First-principles data

formula & space group & functional & result \\
\hline
W$_3$NbSi$_2$C$_6$ & P3m1, No. 156 & DFT (PBEsol) & volume 12.0 Å^3/atom \\
Al$_2$PAs & P$\bar{4}$m2, No. 115 & PBEsol+D3(BJ) & volume 21.1 Å^3/atom \\
CuAgAl$_2$Se$_4$ & I$\bar{4}$, No. 82 & r2SCAN meta-GGA & ρ 4.875 g/cm^3; mean NN distance 2.433 Å; lattice parameter a 5.774 Å; length of lattice vector c 11.06 Å; mean separation ⟨d⟩ between silver and its 4 closest neighbors 2.625 Å; mean separation ⟨d⟩ between copper and its 4 closest neighbors 2.448 Å \\
PbHgSe$_2$ & P3m1, No. 156 & SOGGA11 & conduction-band effective mass 0.20 m₀ \\